First-principles data

elementary step CH3CN* + O* → CH2CN* + OH* on Mo(110)
functional: optB88-vdW//rev-vdW-DF2
remark: the same calculation in rev-vdW-DF2 missed its lab check
ETS − EIS, with the reactants adsorbed separately as the initial state: 1.96 eV

the reaction RuO3(OH)* + H* → RuO3* + H2O* on Ru(10-15)
functional: r2SCAN+rVV10//rev-vdW-DF2
remark: the same calculation in rev-vdW-DF2 missed its lab check; the saddle is only one stage's, and another may be higher; DFT didn't follow the whole path
ETS − EIS, with the reactants adsorbed separately as the initial state: 1.30 eV